Computed values

CH2CHC(O)CHCHCHC* on Ni(111)
functional: rev-vdW-DF2
remark: close to its periodic image, so may depend on the cell's size
shortest C–Ni bond length between adsorbate and surface: 1.83 angstrom
shortest O–Ni bond length between adsorbate and surface: 1.92 angstrom
longest C-C bond length in the adsorbate: 1.47 angstrom
C–O bond distance in the adsorbate: 1.32 angstrom

CH3N(C)CH2CH2N(CH3)CH3 adsorbed on the Al/Ni termination of NiAl(110)
functional: rev-vdW-DF2
shortest C–Ni bond length between adsorbate and surface: 1.92 angstrom
shortest C–Al bond length between adsorbate and surface: 2.26 angstrom
shortest N–Al bond length between adsorbate and surface: 2.30 angstrom
r_max(C–N), adsorbate-internal bonds: 1.49 angstrom
carbon–carbon bond length in the adsorbate: 1.54 angstrom